{"formula": "CH3CHOH on the dmpd-covered Ru(0001) surface (1.3 dmpd nm⁻²)", "case": "1.59 nm² cell, dmpd: 2,4-dimethylpentadienyl", "xc": "rev-vdW-DF2", "O–H bond distance in the adsorbate [Å]": 0.99}